[HSE06] tungsten trioxide (#14), P_i defect, each chemical potential set to the energy per atom of the pure element (remark: a lower state may be missing; an unsure finite-size correction; not checked against measurements): formation energy for EF in the middle of the band gap = -5.63 eV, equilibrium charge state for a mid-gap Fermi level = 5 e, defect formation energy ΔHD,q (q = +5, EF = EV) = -13.42 eV
[r²SCAN] amorphous InGaZnO4, O atom (bonded to 2 Ga and 1 Zn; 2.82 Å from the defect) (the higher in shift of 2 such) at an O vacancy holding one H (charge -1; as H on metal; the missing O was bonded to 2 Ga and 1 Zn; nearest metals Ga at 1.6 Å, Zn at 1.6 Å, Ga at 1.9 Å, Zn at 3.6 Å and Ga at 3.8 Å) (remark: not checked against measurements; a learned potential made the glass; metals trap two of the electrons, and in HSE06 such forms are almost never as stable as charge +1; includes a lasting rearrangement of the glass; without the cell's charged background, about 0.2 eV higher per unit of positive charge; with the core hole its sign may differ): O 1s XPS binding energy shift (initial-state approximation) referenced to the mean of all O sites in the defect-free film = 0.21 eV, initial-state contribution to the O 1s binding energy shift, referenced to the same atom with no defect present = -0.09 eV
[r2SCAN with semicore states] amorphous indium gallium zinc oxide with an atomic ratio of In:Ga:Zn = 1:3:2, O atom (bonded to 1 In, 1 Ga and 1 Zn at 1.83 to 2.05 Å), defect-free, melt-quenched sample 1 (remark: such values missed their lab check; a learned potential made the glass): ¹⁷O QCC (C_Q) = 5.37 MHz
[ωB97M-V/SMD//B3LYP-D4] breaking of the V-O bond in a cluster model of V2O5, VO(OH)2-OVO(OH)2, on reaction with HF2⁻ in the aqueous phase, microsolvated by 3 additional H2O, etchant at 1 M, associative route (new group binds the metal first), not the lowest identified (remark: this method missed its lab check; the metal has fewer neighbors than in many solids, so may react far more easily than its film; the metal may hold too few waters; ωB97M-V's barriers on metals are below measured ones; forms with a further bridge, which can be much lower, were left out): Gibbs energy of activation at 25 °C taken as the largest increase from the reactants or any preceding minimum = 42.6 kJ mol⁻¹